formula; symmetry; system; functional; result
monoclinic Ag2CdSnS3Se; Cm; -; M06-2X; "onset of strong absorption (10 per μm) 3.981 eV; reflectance at 589 nm 14.52 %; refractive index at 589 nm 2.232; extinction coefficient at 589 nm 0.000; refractive index at 193 nm 2.602; extinction coefficient at 193 nm 0.509"
rhombohedral Ir4Bi3SbSe4; R3; -; DFT (r2SCAN); "onset of strong absorption (10 per μm) 1.496 eV; reflectance at 589 nm 53.09 %; refractive index at 589 nm 5.013; extinction coefficient at 589 nm 2.567; refractive index at 193 nm 1.646; extinction coefficient at 193 nm 2.465"
tetragonal Ba3PdO4; I4/mmm; -; DFT (LDA); "onset of strong absorption (10 per μm) 3.128 eV; reflectance at 589 nm 21.43 %; refractive index at 589 nm 2.724; extinction coefficient at 589 nm 0.010; refractive index at 193 nm 1.925; extinction coefficient at 193 nm 1.175"
monoclinic Cd2Al8As7PS2; Pm; -; r2SCAN0; "onset of strong absorption (10 per μm) 4.388 eV; reflectance at 589 nm 20.74 %; refractive index at 589 nm 2.673; extinction coefficient at 589 nm 0.000; refractive index at 193 nm 2.765; extinction coefficient at 193 nm 2.978"
orthorhombic MgAg2SiS4; Fmm2; -; DFT (PBEsol); "onset of strong absorption (10 per μm) 3.036 eV; reflectance at 589 nm 22.11 %; refractive index at 589 nm 2.773; extinction coefficient at 589 nm 0.080; refractive index at 193 nm 2.501; extinction coefficient at 193 nm 1.607"
rhombohedral Sr2BiNbO6; R3; neutral O self-interstitial (O_i), 30-atom cell; DFT (r2SCAN); "onset of strong absorption (10 per μm) 3.410 eV; reflectance at 589 nm 17.48 %; refractive index at 589 nm 2.432; extinction coefficient at 589 nm 0.104; refractive index at 193 nm 2.069; extinction coefficient at 193 nm 1.134"
tetragonal Ba2SiGeN4; I-4; -; r2SCAN50; "onset of strong absorption (10 per μm) 6.847 eV; reflectance at 589 nm 12.08 %; refractive index at 589 nm 2.065; extinction coefficient at 589 nm 0.000; refractive index at 193 nm 2.529; extinction coefficient at 193 nm 0.000"
orthorhombic Rb2LiSb; Cmcm; -; hybrid DFT (HSE06); "onset of strong absorption (10 per μm) 2.282 eV; reflectance at 589 nm 26.64 %; refractive index at 589 nm 3.110; extinction coefficient at 589 nm 0.255; refractive index at 193 nm 1.048; extinction coefficient at 193 nm 0.960"
YBi3Mo4N12; C2; -; DSH; "onset of strong absorption (10 per μm) 2.474 eV; reflectance at 589 nm 31.42 %; refractive index at 589 nm 3.536; extinction coefficient at 589 nm 0.222; refractive index at 193 nm 2.297; extinction coefficient at 193 nm 2.027"
Cd8SeTe7; Pmm2; -; M08-SO; "onset of strong absorption (10 per μm) 3.538 eV; reflectance at 589 nm 19.30 %; extinction coefficient at 589 nm 0.000"
monoclinic Ga2AlB2P5; Cm; -; hybrid DFT (HSE06); "onset of strong absorption (10 per μm) 3.733 eV; reflectance at 589 nm 27.20 %; refractive index at 589 nm 3.180; extinction coefficient at 589 nm 0.005; refractive index at 193 nm 2.624; extinction coefficient at 193 nm 3.433"
orthorhombic Lu2ZrTiO7; Imma; -; DFT (r2SCAN); "onset of strong absorption (10 per μm) 3.738 eV; reflectance at 589 nm 15.60 %; refractive index at 589 nm 2.306; extinction coefficient at 589 nm 0.000; refractive index at 193 nm 2.507; extinction coefficient at 193 nm 0.710"